First-principles data

Formula	Symmetry	Case	Method	B0 [GPa]
SrMg3SnN4	Cm	-	PET-OMat-S (machine-learned potential)	94
Co2IrAl4	R-3m	constrained to the Co2NiAl4 lattice	MACE-MPA-0 (machine-learned potential)	216
MnNbGaC	P-6m2	-	DFT (PBEsol)	188
NbCu7	Fm-3m	-	PET-OMat-S (machine-learned potential)	137
Li5PSe	P4/mmm	-	DFT (LDA)	44
HfTiSi	P4/nmm	-	MACE-MPA-0 (machine-learned potential)	135
ordered Ba0.5Sr0.5Cl2	P4/mmm	-	DFT (LDA)	48
SrTiAs2O8	C2/c	-	SevenNet-0+D3(BJ) (machine-learned potential)	61
La2Y2In2O	I4/mmm	-	HISS	65
AgTl5	P4/mmm	-	DFT (r2SCAN)	35
Na2TlInBr4	P-1	-	PET-MAD-S 1.6 (machine-learned potential)	20
ScBiSe3	P21/m	-	hybrid DFT (HSE06)	30
Mo4Ag3	Fmmm	-	DFT (PBEsol)	201
Rb2K2HgP2	R-3m	-	BEEF-vdW	15
K2PbBr6	I4/m	-	PET-OMat-S+D3(BJ) (machine-learned potential)	15
ordered RuAl1.5Ga0.5	C2	-	PET-OMat-S (machine-learned potential)	161
FeAg8	I4/mmm	-	PET-OMat-S (machine-learned potential)	85
Ni2CuAl4	R-3m	-	DFT (r2SCAN)	108
Ti2Mo2C3	R-3m	-	PET-OMat-S (machine-learned potential)	193
Ta4Co5	I4/mmm	-	EAM (force field)	207
Mg4GeTeSe4	I4/m	-	PET-OMat-S (machine-learned potential)	54
Co8Fe4GaSi3	Pm-3m	-	SevenNet-0 (machine-learned potential)	207
ScAs	P63/mmc	on the lattice of ScSb	DFT (PBEsol)	36
Zr6AuZn	Pm-3	-	PET-OMat-S (machine-learned potential)	103